With r²SCAN, we obtain for a Zn dopant on an In site (Zn$_{In}$) (10-fold site) in Ag$_4$In$_5$ in C2/m (1/15 substitution) an electronic density of states near the Fermi level (within about 0.4 eV) of 0.297 states/eV per atom.
With GGA-PBEsol, we obtain for a neutral native P interstitial (P$_{i}$) in MnCoP$_6$ in C2/m (supercell of 32 atoms) an electronic density of states near the Fermi level (within about 0.4 eV) of 0.376 states/eV per atom, a degree of spin polarisation around E$_F$ of -54.99 %, a M$_{tot}$ per cell of 4.408 Bohr magnetons and a largest on-site spin moment of 1.656 Bohr magnetons.
With r²SCAN+D3(BJ), we obtain for the (11-20) surface of AlBAs2 in R3m (9.2 Å film) an IP of 5.2 eV.
With GAM, we obtain for Pt$_3$GaO$_8$ in R$\bar{3}$m an electronic density of states near the Fermi level (within about 0.4 eV) of 0.615 states/eV per atom.
With SCAN+rVV10, we obtain for Mg$_2$NF in Fd$\bar{3}$m a lowest photon energy hν with α ≥ 10 μm⁻¹ of 4.439 eV, a reflectivity R(λ = 589 nm) of 9.499 %, a 589 nm refractive index of 1.883, an extinction coefficient at 589 nm of 0.106, a 193 nm refractive index of 2.219 and an extinction coefficient at 193 nm of 0.305.
Calculations on Zr substituting for Nb in 1T-NbSe2 in P-3m1 (11.1% Zr) with r²SCAN+rVV10 yield an electronic density of states near the Fermi level (within about 0.4 eV) of 0.524 states/eV per atom.
With SevenNet-l3i5 (machine-learned potential), we obtain for Ti$_4$RhCo in P4/mmm a frequency of the lowest Γ-point optical mode (negative values denote imaginary frequencies) of 85.68 cm⁻¹.
Calculations on ordered Ga$_{2.5}$Al$_{1.5}$N$_3$As in P3m1 with LDA yield an electronic density of states near the Fermi level (within about 0.4 eV) of 0.118 states/eV per atom.
With r²SCAN, we obtain for an ordered Rb$_{0.2}$K$_{0.8}$F(1 1 0) slab in C2/m (t$_{film}$ = 10.8 Å) an electron affinity (EA) of 0.6 eV.
Calculations on TiTa$_4$NbGe$_3$ in R3 with MS1 yield a volume of 18 A^3/atom.
With HSE, we obtain for a Sn dopant on a Ti site (Sn$_{Ti}$) in Ti$_3$Zn$_3$N in Fd$\bar{3}$m (1/12 substitution) a ΔE$_{sub}$ of 2.8 eV.
With BEEF-vdW, we obtain for Ru$_3$CuAl$_2$ in P$\bar{3}$m1 a theoretical bandgap of 0.0 eV.
Calculations on a free-standing 2D crystal of ordered Sb$_2$S$_{1.5}$Te$_{1.5}$ in P2/m (1L) with rMS-RPBEl yield an electron affinity (EA) of 4.8 eV.
With r²SCAN, we obtain for the (100) surface of GeSiC in I41md (10.0 Å film) an electronic density of states near the Fermi level (within about 0.2 eV) of 0.251 states/eV per atom.
Calculations on a neutral O vacancy (V$_{O}$) (site 1 of 5) in Li$_2$UMo$_2$O$_{10}$ in P$\bar{1}$ (supercell of 30 atoms) with HSE yield a theoretical largest gap near E$_F$ of 2.481 eV and a theoretical gap between the highest occupied and lowest unoccupied levels of 2.206 eV.
Calculations on a Pt dopant on a Ca site (Pt$_{Ca}$) in rock salt quicklime in Fm$\bar{3}$m (1/16 substitution) with WC yield a M$_{tot}$ per cell of 2 Bohr magnetons and a largest on-site spin moment of 1.142 Bohr magnetons.